Hg₃CdS₄ (space group P4̄3m, cubic) | HISS | calculated VBM–CBM gap 1.24 eV
AgBa₂LiAs₂ (space group P6̄m2, hexagonal) | HSE06 | calculated lowest direct band-gap energy E_dir 1.264 eV
Ga₂CoFeMn₂Mo₂ (space group P4̄m2, tetragonal) | PBEsol | ΔE_f -0.11 eV/atom
AlBNP (space group C2/m, monoclinic), at a pressure of 10 GPa | vdW-DF2 | atomic volume 12.6 Å³/atom
Cu₂SiS₂Te (space group Imm2, orthorhombic), cell parameters taken from Cu₂GeS₂Te | GW (G0W0@HSE06) | calculated lowest direct band-gap energy E_dir 1.739 eV
ZrFe2In (space group P4/mmm) | MACE-MPA-0 (machine-learned potential) | VRH shear modulus G 60.15 GPa | Young's modulus (Voigt–Reuss–Hill average) 153.9 GPa | C11 188.4 GPa | C12 78.88 GPa | C13 84.72 GPa | C33 172.8 GPa
monoclinic CdSiO₃, uniaxial [010] strain of -1% | r2SCAN | strain energy 0.684 meV atom⁻¹ | σ (uniaxial, tension positive) -1.722 GPa
ZnRh₅Ni₄ (space group P4/mmm, tetragonal) | PBEsol | atomic volume 12.3 Å³/atom